DFT results

Calculations on an O atom (neighbours Ga at 1.86 Å (which has 4 O), Zn at 1.90 Å (4 O), Zn at 1.96 Å (4 O), Zn at 2.09 Å (5 O)) in amorphous In-Ga-Zn oxide (In:Ga:Zn = 1:1:4) (defect-free, quenched sample 1, 1 eV broadening, energy scale calibrated to ZnO's measured peak) with r²SCAN with half a core hole (remark: not checked against measurements; a learned potential made the glass) yield a peak cross-section of the O K-edge absorption (the only peak) of 1.43 Mb.

Calculations on an O atom (neighbours Ga at 1.85 Å (which has 5 O), In at 2.14 Å (6 O), In at 2.24 Å (6 O)) in InGaZnO4 in the amorphous phase (melt-quench model no. 2, without defects, 1 eV smearing, energy calibration from the experimental ZnO peak position) with LAK with a full core hole on r²SCAN geometries (remark: not checked against measurements; a learned potential made the glass) yield a peak cross-section of the O K-edge absorption (1st of 4 peaks) of 0.86 Mb, a peak cross-section of the O K-edge absorption (2nd of 4 peaks) of 0.75 Mb, a peak cross-section of the O K-edge absorption (3rd of 4 peaks) of 0.67 Mb and a peak cross-section of the O K-edge absorption (4th of 4 peaks) of 0.33 Mb.